First-principles data

r²SCAN+rVV10//rev-vdW-DF2 predicts that SiH3Cl on Si-terminated CoSi2(111) with 0.7 iPr-DAD nm⁻² preadsorbed (1.49 nm² cell, iPr-dad: 1,4-diisopropyl-1,4-diazabutadiene) (remark: the same calculation in rev-vdW-DF2 missed its lab check on clean surfaces; the clean surface's cell may differ in width) has a ΔE_ads relative to the clean surface (positive = weaker adsorption) of -0.10 eV.

PBEsol gives Si diffusion along the coincidence interface of Cu(111) with β-Si3N4(0001) (9:1 heterointerface supercell, azimuthal angle 0°, misfit strain of -0.3% and -0.3% accommodated in Si3N4) (remark: the same calculation in r2SCAN missed its lab check; an idealized interface) a Q = E_f + E_m along [-101] (E_f = 0 if no defect must form) of 1.83 eV and a Q = E_f + E_m along [1-21] (E_f = 0 if no defect must form) of 1.83 eV.

HSE06 predicts that a W-site Co next to a Se-site O in an unsupported 2H-WSe2 monolayer (remark: a hybrid suits the metal reservoir poorly; a lower bound, as the guest's own compounds aren't counted; not checked against measurements) has a defect formation energy (DFE) at q = 0, W-rich, with Co relative to hcp Co and O relative to O2 gas of 0.70 eV and a defect formation energy (DFE) at q = 0, Se-rich, with Co relative to hcp Co and O relative to O2 gas of -0.27 eV.

optB88-vdW//rev-vdW-DF2 gives the reaction Ni(CH2CHCH2)Cp(g) + 21/2 O2(g) → Ni(s) + 8 CO2(g) + 5 H2O(g) (remark: this method missed its lab check, putting depositions too far uphill) a reaction energy from total electronic energies of -44.91 eV, a thermodynamic driving force as ΔG of reaction at 200 °C, each gas at 1 bar of -45.27 eV, a thermodynamic driving force as ΔG of reaction at 300 °C, each gas at 1 bar of -45.41 eV and a thermodynamic driving force as ΔG of reaction at 400 °C, each gas at 1 bar of -45.57 eV.